Calculated properties

Compound, Space group, System, Theory, Remark, Result
baddeleyite-type hafnium oxide, -, "As incorporated on the O sublattice, oxygen site having 4 hafnium neighbours, mean distance 2.20 Å, excess of spin-up over spin-down worth 1 μB at charge +4 and 0 μB at charge +3", DFT-HSE06, "it has rearranged away from the named sites; one charge is never the lowest (negative U); an unsure charge correction; the host also self-traps holes; such barriers missed their lab check, and real ones can be far lower", classical capture barrier from the configuration-coordinate curves (hole capture at charge +3) 0.11 eV; Marcus capture barrier (hole capture at charge +3) 0.09 eV
HfZrO4, Pc, "Mn on Hf's site, net spin 3 μB at charge 0 and 4 μB at charge -1", DD-r2SCAN, "from an extrapolated curve; such barriers missed their lab check, and real ones can be far lower", classical capture barrier from the configuration-coordinate curves (electron capture at charge 0) 1.29 eV
wurtzite gallium nitride, -, "interstitial N, net spin moment: 1 μB for charge 0, 0 μB for charge -1", DD-r2SCAN, "such barriers missed their lab check, and real ones can be far lower", classical capture barrier from the configuration-coordinate curves (electron capture at charge 0) 0.00 eV; Marcus capture barrier (electron capture at charge 0) 0.00 eV; classical capture barrier from the configuration-coordinate curves (hole capture at charge -1) 1.80 eV; Marcus capture barrier (hole capture at charge -1) 1.52 eV
4H-silicon carbide, -, "Pt in an interstitial position, net spin moment: 0 μB for charge 0, 1 μB for charge -1", HISS, "from an extrapolated curve; such barriers missed their lab check, and real ones can be far lower", classical capture barrier from the configuration-coordinate curves (electron capture at charge 0) 0.04 eV; Marcus capture barrier (electron capture at charge 0) 0.03 eV; Marcus capture barrier (hole capture at charge -1) 1.67 eV
β-silicon nitride, -, "Ta incorporated on the Si sublattice, net spin moment: 0 μB for charge -1, 1 μB for charge -2", DD-r2SCAN, "the spin is unsure; such barriers missed their lab check, and real ones can be far lower", classical capture barrier from the configuration-coordinate curves (electron capture at charge -1) 0.08 eV; Marcus capture barrier (electron capture at charge -1) 0.07 eV
baddeleyite (zirconia), -, "Zr monovacancy, net spin moment: 1 μB for charge -1, 0 μB for charge -2, metastable defect configuration for charge -1", DFT-HSE06, "one charge is never the lowest (negative U); such barriers missed their lab check, and real ones can be far lower", classical capture barrier from the configuration-coordinate curves (electron capture at charge -1) 0.74 eV; Marcus capture barrier (electron capture at charge -1) 0.43 eV
carbon (C), "Fd-3m, cubic", "substitutional Fe dopant, net spin moment: 0 μB for charge 0, 1 μB for charge -1", DFT-HSE06, "the carrier changes its orbital on the way; from an extrapolated curve; such barriers missed their lab check, and real ones can be far lower", classical capture barrier from the configuration-coordinate curves (electron capture at charge 0) 1.16 eV
alpha-quartz SiO2, P3221, "interstitial H next to interstitial O, net spin 1 μB at charge 0 and 0 μB at charge -1, in a metastable form at charge -1", HISS, "such barriers missed their lab check, and real ones can be far lower", classical capture barrier from the configuration-coordinate curves (electron capture at charge 0) 1.10 eV; Marcus capture barrier (electron capture at charge 0) 0.81 eV; Marcus capture barrier (hole capture at charge -1) 0.13 eV
diamond cubic silicon, "Fd-3m, cubic", "Ir in an interstitial position, net spin moment: 1 μB for charge 0, 0 μB for charge -1", DD-r2SCAN, "such barriers missed their lab check, and real ones can be far lower", classical capture barrier from the configuration-coordinate curves (electron capture at charge 0) 0.44 eV; Marcus capture barrier (electron capture at charge 0) 0.17 eV; Marcus capture barrier (hole capture at charge -1) 0.24 eV
beta-gallium oxide, -, "C incorporated on the O sublattice, O site with 3 Ga ligands, mean bond length 1.91 Å, net spin moment 1 μB when the charge is +3 and 0 μB when it is +2, metastable geometry at charge +2", HISS, "it has rearranged away from the named sites; one charge is never the lowest (negative U); the host also self-traps holes; such barriers missed their lab check, and real ones can be far lower", classical capture barrier from the configuration-coordinate curves (hole capture at charge +2) 0.61 eV; Marcus capture barrier (hole capture at charge +2) 0.26 eV
corundum (alumina), -, "P incorporated on the Al sublattice, net spin moment: 0 μB for charge 0, 1 μB for charge -1", DFT-r2SCAN, "from an extrapolated curve; such barriers missed their lab check, and real ones can be far lower", classical capture barrier from the configuration-coordinate curves (electron capture at charge 0) 0.17 eV; Marcus capture barrier (electron capture at charge 0) 0.07 eV
IGZO (InGaZnO4), "P2/m, monoclinic", "Zn monovacancy paired with H in an interstitial position, ordered-cation model, N↑ − N↓ equivalent to 1 μB at q = 0 and 0 μB at q = -1", DD-r2SCAN, "one charge is never the lowest (negative U); such barriers missed their lab check, and real ones can be far lower", classical capture barrier from the configuration-coordinate curves (electron capture at charge 0) 0.31 eV